DFT results

Li3MoBr6 (P-62m, hexagonal) | r²SCAN+D4 | atomic volume 23.8 Å³ per atom
Sc2Ti2O5Se2 (I4/mmm, tetragonal) | r²SCAN | calculated band gap 0.59 eV